[TM] Zr3S2Se2Te2 (P3m1), P3m1 order with 17% unlike pairs (remark: doubtful: it includes the strain energy of another functional's geometry): formation energy from the elements = -1.32 eV/atom
[DFT-r2SCAN] MnAu4Mg3 (I4/mmm, #139) (remark: doubtful: it includes the strain energy of another functional's geometry): formation energy from the elements = -0.55 eV/atom
[PET-OMat-S (machine-learned potential)] RuAgPtNiAl4 (Pmmm, #47): formation energy from the elements = -0.61 eV/atom
[TM] Cr3C2 (P4/mbm, #127) (remark: doubtful: it includes the strain energy of another functional's geometry): formation energy from the elements = 0.10 eV/atom; vs measured: Cr3C2 (Pnma): formation enthalpy -21.008 kcal/mol, or -0.1822 eV/atom (298 K)
[DFT-PBEsol] ZrPd3Si5 (Imm2, #44): formation energy from the elements = -0.37 eV/atom
[PET-OMat-S (machine-learned potential)] LaBrClI (P-1, #2): formation energy from the elements = -2.16 eV/atom
[DFT-r2SCAN] AuBiO2 (C2/m) (remark: doubtful: it includes the strain energy of another functional's geometry): formation energy from the elements = -0.81 eV/atom
[SevenNet-l3i5 (machine-learned potential)] rhombohedral Sb2Se3 (remark: doubtful: it includes the strain energy of another functional's geometry): formation energy from the elements = -0.25 eV/atom; vs measured: Sb2Se3 (Pnma): formation enthalpy -127.7 kJ/mol (298 K)
[DFT-HSE06] Rh3CuAl2 (P3m1, #156): formation energy from the elements = -0.52 eV/atom
[MACE-MPA-0 (machine-learned potential)] Cd3BeS2Te2 (Pm, #6): formation energy from the elements = -0.52 eV/atom
[DFT-PBEsol] Ta3In2S6 (R32, #155): formation energy from the elements = -1.02 eV/atom
[BEEF-vdW] CaYSeS (R3m): formation energy from the elements = -2.01 eV/atom
[SevenNet-0 (machine-learned potential)] Au3NbTe4 (Imm2, #44): formation energy from the elements = -0.21 eV/atom
[rMS-RPBEl] Co5Ga3 (Cmmm) (remark: doubtful: it includes the strain energy of another functional's geometry): formation energy from the elements = -0.23 eV/atom
[DFT-HSE06] SrInN (P4/nmm, #129) (remark: doubtful: it includes the strain energy of another functional's geometry): formation energy from the elements = -0.45 eV/atom
[SCAN] TiNi4In3 (I4/mmm, #139) (remark: doubtful: it includes the strain energy of another functional's geometry): formation energy from the elements = -0.25 eV/atom
[WC] CoPSe (P213, #198): formation energy from the elements = -0.55 eV/atom
[DFT-HSE06] LaPdAl (Pnma, #62): formation energy from the elements = -0.95 eV/atom
[optPBE-vdW] TaCo8 (I4/mmm, #139), FM ordering (remark: doubtful: it includes the strain energy of another functional's geometry): formation energy from the elements = -0.02 eV/atom
[SevenNet-l3i5 (machine-learned potential)] SrMg5 (P6/mmm): formation energy from the elements = -0.04 eV/atom
[MACE-MPA-0 (machine-learned potential)] Ti2Ta2W2C3 (C2/m, #12): formation energy from the elements = -0.51 eV/atom
[LAK] CuGe4Se3Te2 (I4mm) (remark: doubtful: it includes the strain energy of another functional's geometry): formation energy from the elements = 0.05 eV/atom
[DFT-HSE06] cubic perovskite BaMoO3 (Pm-3m) (remark: doubtful: it includes the strain energy of another functional's geometry): formation energy from the elements = -2.40 eV/atom; vs measured: formation enthalpy -289 kcal/mol (298 K)
[DFT-r2SCAN] BaCa3Se4 (Cmmm, #65): formation energy from the elements = -2.29 eV/atom